{"formula": "orthorhombic ordered W0.25Mo0.75Te2", "sg": "No. 25", "case": "neutral V_Mo center (site 2 of 3), 24-site supercell, all Δμ = 0 relative to the elemental phases", "xc": "rev-vdW-DF2", "remark": "doubtful", "formation energy E_f [eV]": 3.0}
{"formula": "tetragonal NbCo2Al", "sg": "No. 123", "case": "neutral Al_Co center, 32-site supercell, all Δμ = 0 relative to the elemental phases", "xc": "DFT (LDA)", "remark": "doubtful: it includes the strain energy of another functional's geometry", "formation energy E_f [eV]": 0.1}
{"formula": "cubic TiNbCo4", "sg": "No. 216", "case": "neutral Ti_Nb center, 24-site supercell, all Δμ = 0 relative to the elemental phases", "xc": "DFT-PBEsol", "formation energy E_f [eV]": -0.4}
{"formula": "cubic indium(II) telluride", "sg": "No. 225", "case": "neutral In_Te center, 32-site supercell, μ_In at the In-rich limit", "xc": "DFT-r2SCAN", "formation energy E_f [eV]": -0.1}
{"formula": "Zn6S2Se3Te", "sg": "Pm", "case": "neutral S vacancy (site 2 of 2), 24-atom cell, from the pure elements", "xc": "DFT (LDA)", "remark": "doubtful: it includes the strain energy of another functional's geometry", "formation energy E_f [eV]": 5.0}
{"formula": "monoclinic PdNiGeSi", "sg": "No. 11", "case": "neutral V_Ge center, 32-site supercell, all Δμ = 0 relative to the elemental phases", "xc": "DFT-r2SCAN", "remark": "doubtful: it includes the strain energy of another functional's geometry", "formation energy E_f [eV]": 1.2}
{"formula": "triclinic soda ash", "sg": "No. 2", "case": "neutral V_O center (site 1 of 2), 36-site supercell, all Δμ = 0 relative to the elemental phases", "xc": "WC", "remark": "doubtful: it includes the strain energy of another functional's geometry", "formation energy E_f [eV]": 4.7}
{"formula": "Al4PAs3", "sg": "Cm", "case": "neutral As vacancy (site 4 of 4), 32-atom cell, from the pure elements", "xc": "revPBE+D3(BJ)", "remark": "doubtful: it includes the strain energy of another functional's geometry", "formation energy E_f [eV]": 4.4}
{"formula": "InGaSSe", "sg": "P3m1", "case": "neutral Se vacancy (next to 3 Ga), 32-atom cell, from the pure elements", "xc": "PBE+D3(BJ)", "formation energy E_f [eV]": 2.9}
{"formula": "monoclinic ordered Hf0.25Ti0.75Si", "sg": "No. 6", "case": "neutral V_Si center (site 4 of 4), 32-site supercell, all Δμ = 0 relative to the elemental phases", "xc": "optB88-vdW", "remark": "doubtful: it includes the strain energy of another functional's geometry", "formation energy E_f [eV]": 2.4}
{"formula": "cubic MnRh2Ti", "sg": "No. 225", "case": "neutral Mn_Rh center, 32-site supercell, all Δμ = 0 relative to the elemental phases", "xc": "PET-OMat-S (machine-learned potential)", "formation energy E_f [eV]": 1.0}
{"formula": "orthorhombic ordered Zr0.5Ti0.5N", "sg": "No. 38", "case": "neutral V_Ti center (site 1 of 3), 24-site supercell, all Δμ = 0 relative to the elemental phases", "xc": "DFT-PBE", "formation energy E_f [eV]": 2.5}